1. α-aluminum(III) oxide, vanadium dopant on an Al site, charge state +2, free-carrier scattering neglected, defect concentration 1 × 10²⁰ cm⁻³, directionally averaged: PBEsol (partly with r²SCAN force constants) + T-matrix and Boltzmann transport (remark: the same calculation in r2SCAN missed its lab check on dopants that give free carriers; the defect's scattering is probably a little low) lattice thermal conductivity at 300 K (with only the defect's force-constant change) 31.8 W/(m K)
2. (0001)-oriented β-Si3N4 with 6.0 F per nm² and 6.0 NH per nm², C atom (bonded to 2 H, C and Al; one of 3 alike) of intact adsorbed AlEt3, surface concentration Γ = 0.67 nm⁻²: HSE06 ΔSCF on r²SCAN+rVV10 geometries (remark: not checked against measurements; at best metastable, as a reacted form is lower) core-level C 1s binding-energy shift (relative to C bonded to 2 H, C and Al in gaseous AlEt3) -1.16 eV
3. a shorted capacitor of polar (Pca21) Hf0.5Zr0.5O2 (111) between Ru(0001) electrodes, 6 cation planes thick, ordered alloy, hcp Ru strained to fit the film, abrupt single-domain model, polarization counted from cubic fluorite, with Zr in place of all the outermost cations at its top interface, polarized toward the top interface: r²SCAN+rVV10 (remark: the same calculation in HSE06 missed its lab check) electron barrier (interface that the polarization points away from) 1.83 eV, electron barrier (interface that the polarization points toward) 2.10 eV, hole barrier (interface that the polarization points away from) 2.75 eV, hole barrier (interface that the polarization points toward) 2.48 eV
4. hydroxylated anatase TiO2(001) at a terminal OH coverage of 4.7 nm⁻², N atom (bonded to 2 C and Si) of intact adsorbed SiMe2(NMe2)2, surface concentration Γ = 0.78 nm⁻²: r²SCAN ΔSCF on r²SCAN+rVV10 geometries (remark: its lab check passed, but had no case like this; the real surface's full reconstruction is left out; at best metastable, as a reacted form is lower) core-level N 1s binding energy (from the vacuum level of the adsorbate-free surface, calibrated to one measured line) 403.92 eV
5. the aqueous cleavage of the Si-Ge bond of SiH2(GeH3)-GeH3 (a cluster model of SiGe) by F⁻, 6 further explicit waters, etchant at 1 mol/L, associative path: ωB97M-V/SMD//B3LYP-D4 (remark: this method missed its lab check) electronic energy of the product complex relative to the separated reactants -72.4 kJ/mol
6. amorphous Ga-Zn oxide (Ga:Zn = 1:1), O atom (of a hydroxyl; neighbours Ga at 1.98 Å (which has 5 O), Zn at 1.98 Å (4 O), Zn at 2.00 Å (4 O); H at 1.019 Å; 1.02 Å from the defect) at interstitial H (charge +1; as a hydroxyl; nearest metals Zn at 2.3 Å, Ga at 2.3 Å, Zn at 2.4 Å, Ga at 2.6 Å and Ga at 2.6 Å), 1 eV broadening, energy scale calibrated to ZnO's measured peak: r²SCAN with half a core hole (remark: such values missed their lab check; a learned potential made the glass) onset of the O K-edge absorption (where the cross-section reaches 0.25 Mb) 534.14 eV, centroid of the O K-edge absorption (over 528 to 548 eV) 540.78 eV, peak energy of the O K-edge absorption (1st of 3 peaks) 538.8 eV, peak energy of the O K-edge absorption (2nd of 3 peaks) 541.5 eV, peak energy of the O K-edge absorption (3rd of 3 peaks) 546.4 eV
7. polar orthorhombic (Pca21) ZrO2 with Al on 3.12% of the cation sites and H on 1.56% of the anion sites, fully relaxed, one Zr31AlO63H SQS, uniform switching through the tetragonal P4_2/nmc structure: r2SCAN (remark: not checked against measurements) switching barrier 34.9 meV per formula unit, energy of the reversed state relative to the start, with the dopants left in place 14.0 meV per formula unit, spontaneous polarization (half the charge switched along c) 48.8 μC/cm²
8. pristine ruthenium (0001) substrate, surface Ru atom (bonded to 9 Ru, and to Ru of the adsorbate; level with the adsorbate-free surface's top heavy atom; one of 2 alike) beside intact adsorbed RuCp2, surface concentration Γ = 0.99 nm⁻²: r²SCAN on r²SCAN+rVV10 geometries (remark: partly dissociated, with a bond stretched by over 18%) Bader charge of Ru (ground state) -0.03 e, Bader charge of Ru (with the core hole, counting its charge) -0.33 e
9. WCl5(a) → WCl4(a) + Cl(a) on Si-terminated t-WSi2(112) predosed to a coverage of 7.2 H atoms/nm², cell cross-section 1.24 nm^2: harmonic transition-state theory on rev-vdW-DF2 (remark: this method missed its lab check on clean surfaces' barriers; the layer rearranges into a higher form than its reference, and a lower one may exist; the surface itself rearranges; may be too fast, as any rise to the separated fragments isn't counted) log10 of the forward rate constant in s⁻¹ (200 °C) 6.5, log10 of the forward rate constant in s⁻¹ (300 °C) 7.5, log10 of the forward rate constant in s⁻¹ (400 °C) 8.2
10. cubic carbon (Fd-3m), Au substitutional (AuC), charge -2, spin 1/2, about Cs symmetry, nucleus: C with 4 C at 1.52 to 1.55 Å, 5.36 Å from the atom with the most spin: DD-PBE0 on HSE06 geometries isotropic ¹³C hyperfine coupling a 18.7 MHz, axial ¹³C hyperfine coupling b (A∥ = a + 2b) 1.44 MHz, net spin on the atom (in its Voronoi cell) 0.012 electrons
11. subsurface interstitial F under the Co/Si-terminated CoSi(100) surface, 1.3 F atoms/nm², most stable site 2.15 to 4.3 Å deep: rev-vdW-DF2 (remark: this method missed its lab check on pure metals; the clean slab may be magnetic) absorption energy (F taken from gaseous HF minus ½ H2, negative if exothermic) 4.43 eV
12. monoclinic gallium sesquioxide, Nb dopant on a Ga site (NbGa), charge +1, spin 1/2, on the Ga site with 6 O at a mean 2.00 Å, about Cs symmetry, nucleus: O with 3 Ga at 1.88 to 2.08 Å and 1 Nb at 2.14 Å, 2.14 Å from the atom with the most spin, mean of 2 alike: HSE06 principal ¹⁷O hyperfine value (smallest in size) 2.49 MHz, principal ¹⁷O hyperfine value (middle in size) 2.97 MHz, principal ¹⁷O hyperfine value (largest in size) -4.77 MHz, core-polarization part of the isotropic ¹⁷O hyperfine coupling 0.71 MHz
13. a-In-Zn-O (cation ratio In:Zn = 2:1), O atom (bonded to 2 In and 1 Zn at 1.96 to 2.18 Å), quenched sample no. 8, free of defects: r²SCAN with semicore states (remark: such values missed their lab check; a learned potential made the glass) quadrupole coupling C_Q of ¹⁷O -4.71 MHz
14. amorphous Ga-Zn oxide (Ga:Zn = 1:2), O atom (bonded to 4 Zn; 3.20 Å from the defect) at interstitial H (charge +1; as a hydroxyl; nearest metals Ga at 2.5 Å, Zn at 2.5 Å, Zn at 2.8 Å, Ga at 3.0 Å and Zn at 3.3 Å): r2SCAN (remark: such values missed their lab check; a learned potential made the glass; includes a lasting rearrangement of the glass) quadrupole coupling C_Q of ¹⁷O -2.15 MHz, field-gradient asymmetry η 0.75
15. reaction Ni(CH2CHCH2)(Cp)* → Ni(Cp)* + CH2CHCH2* on Si-terminated NiSi2(111) precovered with 5.2 CH2CHCH2 per nm², cell cross-section 1.15 nm^2: harmonic transition-state theory on optB88-vdW//rev-vdW-DF2 (remark: the same calculation in rev-vdW-DF2 missed its lab check on clean surfaces' barriers; the surface itself rearranges; the layer rearranges into a lower form than its reference; the barrier may be too high, as the path starts above the reactants' lowest state; counts from the reactant's rearranged layer; the top may be too high, as its layer is in a higher form than the reactant's; the search may have missed a lower arrangement of the layer; the path may rise further; a lower path may have been missed; only an estimate, as no saddle converged; may be too fast, as any rise to the separated fragments isn't counted) log10 of the forward rate constant in s⁻¹ (200 °C) -29.9, log10 of the forward rate constant in s⁻¹ (300 °C) -22.7, log10 of the forward rate constant in s⁻¹ (400 °C) -17.7
16. P-4m2 InAlP2 with 6.8×10²⁰ Si atoms/cm³ occupying 6.25% of the Al positions, long-range-ordered alloy, regularly spaced neutral dopants, constrained to the pristine r2SCAN cell: r2SCAN (remark: the same calculation in HSE06 missed its lab check) change from spin-orbit coupling in the optical effective mass (undoped host with as many electrons in rigid bands) 1 %